Calculated properties

At the MACE-MPA-0 (machine-learned potential) level, Ti4PAsBiSb (space group P2/m) ((001) biaxial strain, ε = +3%) (remark: without LO-TO splitting) shows a top optical phonon of 373 cm⁻¹.
According to r2SCAN, InGaPAs (space group Pm) (remark: without LO-TO splitting) has a top optical phonon of 328 cm⁻¹.
At the MACE-MPA-0 (machine-learned potential) level, Na2CdSTe (space group P3m1) (+3.38% shear strain between [1-100] and [0001]) (remark: without LO-TO splitting) shows a top optical phonon of 229 cm⁻¹.
According to PBEsol, Ir4Ga3Ge (iridium gallium germanide) (space group P4/mmm) (remark: without LO-TO splitting) has a top optical phonon of 239 cm⁻¹.
At the MACE-MPA-0 (machine-learned potential) level, Pt5Cd (space group C2/m) (on the lattice of Pt5Zn) (remark: without LO-TO splitting) shows a top optical phonon of 215 cm⁻¹.
According to HSE06, MnRuNiAl (space group F-43m) (remark: without LO-TO splitting) has a top optical phonon of 301 cm⁻¹.
At the PBEsol level, ordered Sr0.5Ca0.5SnO3 (space group Pmc21) (lattice parameters set to SrCaPb2O6 values) (remark: without LO-TO splitting) shows a top optical phonon of 595 cm⁻¹.
According to MACE-MPA-0 (machine-learned potential), V3Al (space group Pm-3n) (-0.75% uniaxial strain along [110]) (remark: doubtful: the cells may differ in a second way, such as a distortion that only some of them made, so their differences needn't come from the stated change; without LO-TO splitting) has a top optical phonon of 303 cm⁻¹.